Computed values

DFT (r2SCAN) gives TiRh₃Ga₂ [Cmme] a magnetic moment per atom of 0.00 Bohr magnetons per atom.